Simulation summary

cubic Laves phase TiCo2 was studied in r2SCAN+rVV10, where its electronic density of states near the Fermi level (within about 0.4 eV) equals 1.308 states/eV per atom.